3C-metallic silver / DFT (PBE) / B_0 91 GPa; vs measured: bulk modulus 104 GPa (300 K)
Cu2MnInF7 (Imma) / PBE+U / cell parameter a 7.991 Å / lattice parameter b 11.04 Å / cell parameter along the c axis 7.251 Å
NbReS4, sheet, +2.4% biaxial strain in its plane / HSE06@PBE / calculated minimum direct energy gap 1.883 eV
BaCaTiO4 (I4mm, tetragonal), (100) plane strained biaxially by +0.8% / MACE-MPA-0 (machine-learned potential) / total energy per atom referenced to zero strain 1.018 meV/atom / half-trace of the in-plane stress tensor (compression negative) 1.395 GPa